Calculated properties

intermediate in the aqueous oxidation of the Si-Ge bond of Si(OH)F2-GeH3 (a cluster model of SiGe) by peracetic acid, 3 further explicit waters, etchant at 1 mol/L, multistep oxidation; at this point: adduct / ωB97M-V/SMD//B3LYP-D4 / Wiberg index of the scissile Si–Ge bond to the leaving group: 0.83 / IAO-derived charge of the silicon center: 1.65 e / intrinsic atomic orbital (IAO) charge of the departing germanium: 0.12 e
Ni(111) (FM state) with Ag on one Ni site 4.0 Å deep / rev-vdW-DF2 (remark: this method missed its lab check on pure metals) / formation energy of substitutional Ag on the Ni site, referenced to solid Ag and ferromagnetic solid Ni: 1.17 eV
reaction Zr(CH3)Cp2Cl* → ZrCp2Cl* + CH3* on Al-terminated D023-ZrAl3(110) / optB88-vdW//rev-vdW-DF2 (remark: this method puts whole depositions too far uphill) / surface reaction energy ΔE, each adsorbate in its own cell: -0.62 eV
3C-SiC (space group F4̄3m), B_Si defect / DD-RSH-CAM / off-center displacement of B (charge state 0): 0.30 angstrom
first intermediate on the reaction profile for Si-N bond breaking in water with HF as the etchant (SiBN represented by the SiF₃-NHBH₂ cluster), 3 further explicit waters, etchant at 1 mol/L, associative path; at this point: adduct / ωB97M-V/SMD//B3LYP-D4 / Wiberg index of the scissile Si–N bond to the leaving group: 0.69 / IAO-derived charge of the silicon center: 2.02 e / intrinsic atomic orbital (IAO) charge of the departing nitrogen: -0.97 e
P at the coincidence interface of Ru(0001) with two sheets of graphene, one solute atom per 0.82 nm², matched at 13:16 surface cells, rotated by 13.9°, graphene strained by -1% and -1% / r²SCAN+rVV10 (remark: not checked against measurements; an idealized interface, with no sites tried inside the graphene) / min E_seg vs. substitutional solute in bulk Ru (E_seg < 0: segregation favored): -1.89 eV
hydroxylated bixbyite Y2O3(111), with 3.1 bridging OH per nm², Cl atom (in Cl3Ti; bonded to Ti) of the adsorbed product of the step O-H* + TiCl4 → O-TiCl3* + HCl, coverage 0.52 per nm² / PBEsol ΔSCF on r²SCAN+rVV10 geometries (remark: its lab check passed, but had no case like this; the product may have lower forms) / BE(Cl 2p3/2) relative to E_vac of the surface prior to adsorption (single-line experimental calibration): 201.99 eV
NbAl₃ (space group I4/mmm), D0₂₂ type, tensile loading along [001] superimposed on 2 GPa hydrostatic tension held fixed, remaining stresses relaxed, stress and strain referred to the hydrostatically stretched state / RPBE / true tensile stress at 1% strain: 2.33 GPa / true tensile stress at 2.5% strain: 5.62 GPa / true tensile stress at 5% strain: 10.6 GPa / true tensile stress at 7.5% strain: 14.8 GPa / true tensile stress at 10% strain: 18.4 GPa / true tensile stress at 12.5% strain: 21.2 GPa
gaseous FeI(CO)2, name: dicarbonyliodoiron / G0W0@ωB97X-D3(BJ)//ωB97X-D3(BJ) (remark: not checked against measurements) / binding energy of occupied level 7, counted from the highest, with levels of like energy grouped: 10.1 eV / binding energy of occupied level 8, counted from the highest, with levels of like energy grouped: 10.4 eV / binding energy of occupied level 9, counted from the highest, with levels of like energy grouped: 10.5 eV / binding energy of occupied level 10, counted from the highest, with levels of like energy grouped: 10.9 eV / binding energy of occupied level 11, counted from the highest, with levels of like energy grouped: 11.3 eV / binding energy of occupied level 12, counted from the highest, with levels of like energy grouped: 11.6 eV
previously adsorbate-free (110) face of rutile-structure SnO₂ loaded with 1.6 HBr per square nanometer, surface unit cell of 1.29 nm² / r²SCAN+rVV10 (remark: from a provisional projection; sensitive to the slab's thickness) / bond-averaged Br-Sn ICOHP for added Br atoms with Sn coordination number 1: -4.71 eV / mean ICOBI per Br–Sn bond, added Br with 1 Sn neighbors: 0.70
polar o-HfO₂ co-doped on the cation sublattice with Y (12.5%) and Mo (6.25%), cell and ions relaxed to zero stress, single Hf₂₆Y₄Mo₂O₆₄ SQS cell / r2SCAN / tr(ε^S)/3 (static, relative): 23.7 / κ along the long axis a (static, fixed strain): 19.4 / low-frequency dielectric constant along [010], clamped cell: 26.5 / static dielectric constant along the polar c axis at fixed strain: 25.2
SiH₂Cl₂ molecule adsorbed on the bare (001) facet of W₂N in the tetragonal β-Mo₂N structure, coverage 0.68 per nm², reacted: split into SiCl (on W), 2 × H (on W) and Cl (on W), 2 Si-H and 1 Si-Cl bonds opened / vdW-DF2 (remark: the same calculation in r2SCAN+rVV10 missed its lab check; the surface is metastable, as it has a lower form; other products may be lower) / E_ads for reactive adsorption from the gas phase (negative if exothermic): -3.39 eV
Si₂₈B₆P₄O₇₅ glass (a borophosphosilicate with Si, B and P in the atomic proportions 14:3:2), reaction B-O + HBr → B-Br + H-O of one molecule with one B-O bond, average of 3 typical bonds / r²SCAN on r²SCAN+rVV10 geometries (remark: barely checked against measurements; the glass is a bond-switching model; probably about 0.2 eV too low, to judge by coupled cluster on molecules; at some sites the attacked bond doesn't fully break; at some sites a higher saddle may lie on the way) / transition-state energy relative to the gas-phase molecule and pristine glass: 1.75 eV / transition-state energy above the molecule's lowest state beside the bond: 1.41 eV
polar orthorhombic (Pca21) ZrO₂ with Ce on 12.5% of the cation sites, uniform switching with polar-spacer interchange, (111) film, ε_biax = 0%, one quasirandom Zr₂₈Ce₄O₆₄ cell / HSE06 on r²SCAN+rVV10 geometries / calculated band gap Eg (at the transition state): 4.01 eV
amorphous InZnO_x (In/Zn = 1/3), O atom (bonded to 3 Zn; 2.87 Å from the defect) at interstitial H (charge -1; as a hydroxyl; nearest metals Zn at 2.4 Å, Zn at 2.9 Å, In at 2.9 Å, Zn at 2.9 Å and In at 3.0 Å) / r2SCAN (remark: not checked against measurements; a learned potential made the glass; it may ionize in a larger cell; metals trap two of the electrons, and in HSE06 such forms are almost never as stable as charge +1; includes a lasting rearrangement of the glass; without the cell's charged background, about 0.2 eV higher per unit of positive charge; with the core hole its sign may differ) / initial-state oxygen 1s core-electron binding energy minus its mean value in the film without defects: -0.38 eV / initial-state chemical shift of the O 1s XPS binding energy from the same atom's defect-free value: 0.38 eV
zinc-blende GeSi (space group F-43m), Cr on Ge's site, ordered model, charge -1, 3 unpaired electrons / HSE06 (remark: rough, as its electronic state depends on the k-points; rough, as an atom is too loosely held to be harmonic) / Cr self-force constant along the softest principal axis: 9.1 eV/Å² / on-site IFC of Cr (intermediate axis): 9.1 eV/Å² / on-site IFC of Cr (stiffest axis): 12.8 eV/Å²
Cl-adsorbed ZrN(100) (θ = 14.3 Cl/nm², initially adsorbate-free surface), surface unit cell of 0.84 nm² / r²SCAN+rVV10 (remark: a rebuilt layer, which a real surface needn't reach; its electronic state is in doubt; the slab may be too thin; this coverage is unstable against its neighbours, or a lower structure was missed) / work function Φ: 5.13 eV / change in surface work function compared with the surface before modification: 2.84 eV
hydroxylated hexagonal La2O3(0001), with 10.0 OH per nm², Cl atom (in Cl3Ti; bonded to Ti) of the adsorbed product of the step O-H* + TiCl4 → O-TiCl3* + HCl, coverage 0.83 per nm² / HSE06 ΔSCF on r²SCAN+rVV10 geometries (remark: its lab check passed, but had no case like this; one of several forms of this termination; the surface is metastable, as it has a lower form; the product may have lower forms; a little less sure, as it converged slowly) / BE(Cl 2p3/2) relative to E_vac of the surface prior to adsorption (single-line experimental calibration): 201.65 eV
added fluorine atom in amorphous WSi₂, for 50% equilibrium filling of the most stable site under ideal F₂ gas, averaged over the simulated samples / RPBE on rescaled r²SCAN geometries (remark: not checked against measurements; a cell of the glass isn't fully settled; a most stable site has a host atom moved to another place, and a lower one may have been missed; a learned potential made the glass) / base-10 logarithm of the gas pressure in bar at 25 °C: -68.4 / base-10 logarithm of the gas pressure in bar at 100 °C: -52.9 / base-10 logarithm of the gas pressure in bar at 400 °C: -25.7
clean (110) surface of molybdenum, band of the C-C stretch of CH bonded to two C and Mo (mixed with the bend of CH bonded to two C and Mo; the highest in wavenumber of 3 such; one mode per cell) at the reacting site after the step C5H5* → C5H4* + H* (earlier: Cp is adsorbed alone), 1.1 nm² supercell / r²SCAN+rVV10 (remark: the product may have lower forms) / average bond length for the stretching mode: 1.435 angstrom / longitudinal Cartesian force constant between the bonded atoms: 25.0 eV/Å² / band composition (share of the assigned motion): 46 %
single Mn adatom on monolayer h-BN under 1.5% of biaxial tension / r²SCAN+rVV10 (remark: this method missed its lab check on barriers; a barrier under about 0.01 eV isn't resolved; the search for paths was incomplete; a saddle lies slightly off the traced path) / hopping diffusion barrier E_hop along the lowest-barrier direction: 0.001 eV
O vacancy with added 2 H near the interface of SiO2 on Si(001) (model 3), within non-crystalline SiO₂, 0.4 Å from interface no. 1 / r2SCAN (remark: one site in one model; not checked against measurements) / total binding energy with respect to 2 isolated H atoms (positive = stable), with the charge state held at +2: 6.35 eV / total binding energy with respect to 2 isolated H atoms (positive = stable), with the charge state held at 0: 5.19 eV / binding energy relative to 2 atomic H (positive if bound), EF = 0 at the Si VBM: 5.19 eV / Eb relative to 2 isolated H atoms (Eb > 0 if bound), EF at midgap of Si: 5.19 eV / binding energy w.r.t. 2 gas-phase H atoms (positive when bound), Fermi level at the conduction band edge of Si: 5.19 eV
SF₆/GaN(0001) with NH₂ and NH₃ on the top-layer Ga atoms in a 3:1 ratio, molecularly adsorbed at 0.95 per nm² / r²SCAN+rVV10 (remark: the slab has an unscreened polarization field) / shortest non-bonded adsorbate F to surface H distance: 2.67 angstrom / largest Δr(S–F) upon adsorption: 0.007 angstrom
gas-phase reaction Ir(hfac)(CO)₂ + CH₄ → IrH(hfac)(CH₃)(CO)₂, hfac: hexafluoroacetylacetonate / r²SCAN-D4//ωB97X-D3(BJ) (remark: the same calculation in ωB97M-V missed its lab check on activation energies) / enthalpic barrier at 298 K from infinitely separated reactants along the singlet reaction path: 142.7 kJ/mol
TiSi₂ (space group Cmcm), Iᵢ defect, lowest-energy site, I kicks out Si and occupies its site, I coordinated by 6 Ti and 9 Si, host Si displaced off-lattice / r2SCAN / shortest I-Ti interatomic distance: 2.72 angstrom / shortest I-Si interatomic distance: 2.83 angstrom / I offset from the closest perfect-lattice Si position (a vacancy): 0.12 angstrom
interstitial H near the a-La₂O₃/a-SiO₂ interface, 3.1 Å into amorphous La₂O₃ from interface 1, bonded to 1 La + 1 O at charge +1 and to 3 La at charge -1, EF at the VBM of amorphous La₂O₃, vs H₂ molecules / r2SCAN (remark: one site in one model; not checked against measurements) / formation energy for a defect charge of +1: -2.31 eV / formation energy for a defect charge of -1: 2.82 eV
zinc blende GaN co-doped with 16.7% Mg and 16.7% Sn on the cation sites, cell and ions relaxed to zero stress, single Ga₃₂Mg₈Sn₈N₄₈ SQS cell / r²SCAN+rVV10 (remark: not checked against measurements) / a-axis lattice parameter: 4.594 angstrom
conversion of gaseous TiI₄ + SiCl₄ + 4 H₂ into solid TiSi and gaseous 4 HCl + 4 HI / ωB97M-V with measured sublimation enthalpies and rev-vdW-DF2's formation energy of the solid (remark: this method missed its lab check) / ΔH(298 K) of reaction: 4.54 eV
amorphous HfO₂ on an amorphous Al₂O₃ substrate, O atom (bonded to 2 Al at 1.73 to 2.11 Å and 1 Hf at 2.00 Å; 3.4 Å from the defect's centre; 0.5 Å into the amorphous Al2O3 from the interface) at interstitial H (charge +1; 1.9 Å into the amorphous Al2O3 from the interface) in a stack / HSE06 ΔSCF (remark: atoms' shifts narrowly missed their lab check; one small model of the interface) / O 1s core-level shift with respect to the mean binding energy in the interior of a-Al₂O₃ without the defect: 0.31 eV
OsAl (space group Pm3̄m), K diffusion via vacancies, substitutional on the Os site, paired with V_Os / r2SCAN (remark: not checked against measurements) / solute–vacancy binding energy (positive = attractive): 0.80 eV
the gas-phase protolysis MoF6 + CH3CH2OH → Mo(CH3CH2O)F5 + HF / CCSD(T)//ωB97X-D3(BJ) (remark: the same calculation in ωB97M-V missed its lab check on activation energies; its basis overbinds saddles with such heavy atoms, so the barrier is probably too low) / enthalpic barrier at 298 K from infinitely separated reactants along the singlet reaction path: 32.4 kJ/mol
outward C diffusion step at the NiSi(010) surface terminated by Ni and Si, with b < a < c, C loading of 1.7 atoms/nm², from the most stable site in the first 2.15 Å beneath the surface out to the most stable surface site / r²SCAN+rVV10 on rescaled rev-vdW-DF2 geometries (remark: not checked against measurements; a host atom moved far off its site; the saddle leads to a state with a displaced host atom) / overall classical barrier height (ZPE excluded): 0.76 eV